Simulation summary

[r2SCAN+rVV10] Sc-doped monoclinic Hf0.5Zr0.5O2 (P21/c) with Sc on 6.25% of cation sites and charge-compensating vacancies on 1.56% of O sites, epitaxially strained to the (001) plane of the polar phase at -3% biaxial strain, in its own lowest-energy orientation, single Hf15Zr15Sc2O63 SQS: average Bader charge of Sc = 2.10 e, average Bader charge of Hf = 2.70 e, average Bader charge of Zr = 2.67 e, average Bader charge of O = -1.35 e
[r2SCAN+rVV10] P21/c monoclinic phase of HfO2 with Sc dopants on 6.25% of cation sites and Ta co-dopants on 6.25%, zero external stress, random alloy modelled by one Hf28Sc2Ta2O64 SQS: average Bader charge of Sc = 2.13 e, average Bader charge of Hf = 2.72 e, average Bader charge of Ta = 3.04 e, average Bader charge of O = -1.35 e
[r2SCAN+rVV10] P42/nmc tetragonal ZrO2, Sc on 18.8% of cation sites, compensating O vacancies on 4.69% of O sites, zero external stress, random alloy modelled by one Zr26Sc6O61 SQS: average Bader charge of Sc = 2.12 e, average Bader charge of Zr = 2.69 e, average Bader charge of O = -1.35 e
[r2SCAN+rVV10] monoclinic (P21/c) ZrO2 with Sc on 6.25% of the cation sites and compensating vacancies on 1.56% of the O sites, clamped to the polar phase's (111) plane at -1% biaxial strain, in its own lowest orientation, one quasi-random Zr30Sc2O63 cell (remark: the monoclinic phase is strongly distorted): average Bader charge of Sc = 2.12 e, average Bader charge of Zr = 2.69 e, average Bader charge of O = -1.35 e
[r2SCAN+rVV10] nonpolar layered hexagonal GaN in which the layers are held flat and scandium substitutes for 50% of all cations while occupying only alternate basal layers, variable-cell relaxation to zero stress, Ga24Sc24N48 supercell: average Bader charge of Sc = 1.91 e, average Bader charge of Ga = 1.61 e, average Bader charge of N = -1.76 e
[r2SCAN+rVV10] non-polar orthorhombic (Pbcn) ZrO2 with Sc on 12.5% of the cation sites and Nb on 12.5% of the cation sites, stress-free, one quasi-random Zr24Sc4Nb4O64 cell: average Bader charge of Sc = 2.14 e, average Bader charge of Zr = 2.70 e, average Bader charge of Nb = 2.90 e, average Bader charge of O = -1.33 e
[r2SCAN+rVV10] P21/c monoclinic phase of Hf0.5Zr0.5O2 with Sc dopants on 3.12% of cation sites and Ta co-dopants on 3.12%, zero external stress, random alloy modelled by one Hf15Zr15ScTaO64 SQS: average Bader charge of Sc = 2.13 e, average Bader charge of Hf = 2.72 e, average Bader charge of Zr = 2.68 e, average Bader charge of Ta = 3.04 e, average Bader charge of O = -1.35 e
[r2SCAN+rVV10] Sc-doped monoclinic HfO2 (P21/c) with Sc on 6.25% of cation sites and charge-compensating vacancies on 1.56% of O sites, epitaxially strained to the (111) plane of the polar phase at +3% biaxial strain, in its own lowest-energy orientation, single Hf30Sc2O63 SQS: average Bader charge of Sc = 2.11 e, average Bader charge of Hf = 2.72 e, average Bader charge of O = -1.36 e
[r2SCAN+rVV10] nonpolar layered hexagonal GaN in which the layers are held flat and scandium substitutes for 33.3% of all cations while occupying only alternate basal layers, variable-cell relaxation to zero stress, Ga32Sc16N48 supercell: average Bader charge of Sc = 1.91 e, average Bader charge of Ga = 1.66 e, average Bader charge of N = -1.74 e
[r2SCAN+rVV10] Pca2₁ ZrO2 with 12.5% Sc on cation sites, compensated by vacancies on 3.12% of O sites, zero external stress, random alloy modelled by one Zr28Sc4O62 SQS (remark: the polar phase is strongly distorted): average Bader charge of Sc = 2.12 e, average Bader charge of Zr = 2.68 e, average Bader charge of O = -1.35 e
[r2SCAN+rVV10] non-polar Pbcn phase of HfO2 with 3.12% of the cations replaced by Sc and 3.12% by Ta, zero external stress, random alloy modelled by one Hf30ScTaO64 SQS: average Bader charge of Sc = 2.15 e, average Bader charge of Hf = 2.74 e, average Bader charge of Ta = 3.06 e, average Bader charge of O = -1.36 e
[r2SCAN+rVV10] tetragonal (P42/nmc) HfO2 with Sc on 12.5% of the cation sites and compensating vacancies on 3.12% of the O sites, stress-free, one quasi-random Hf28Sc4O62 cell (remark: the tetragonal cell is distorted, and is tetragonal only on average): average Bader charge of Sc = 2.12 e, average Bader charge of Hf = 2.73 e, average Bader charge of O = -1.37 e
[r2SCAN+rVV10] polar orthorhombic (Pca21) ZrO2 with Sc on 3.12% of the cation sites and Nb on 3.12% of the cation sites, stress-free, one quasi-random Zr30ScNbO64 cell: average Bader charge of Sc = 2.14 e, average Bader charge of Zr = 2.69 e, average Bader charge of Nb = 2.88 e, average Bader charge of O = -1.34 e
[r2SCAN+rVV10] Pca2₁ Hf0.5Zr0.5O2 with 12.5% Sc on cation sites, compensated by vacancies on 3.12% of O sites, (001) film, in-plane biaxial strain 0%, a single quasi-random Hf14Zr14Sc4O62 configuration: average Bader charge of Sc = 2.12 e, average Bader charge of Hf = 2.72 e, average Bader charge of Zr = 2.68 e, average Bader charge of O = -1.36 e
[r2SCAN+rVV10] Sc-doped orthorhombic Pbcn HfO2 with 6.25% of cation sites doped and charge-compensating O vacancies on 1.56% of O sites, zero external stress, random alloy modelled by one Hf30Sc2O63 SQS: average Bader charge of Sc = 2.12 e, average Bader charge of Hf = 2.73 e, average Bader charge of O = -1.37 e
[r2SCAN+rVV10] non-polar Pbcn phase of HfO2 with 6.25% of the cations replaced by Sc and 6.25% by Nb, zero external stress, random alloy modelled by one Hf28Sc2Nb2O64 SQS: average Bader charge of Sc = 2.15 e, average Bader charge of Hf = 2.74 e, average Bader charge of Nb = 2.90 e, average Bader charge of O = -1.36 e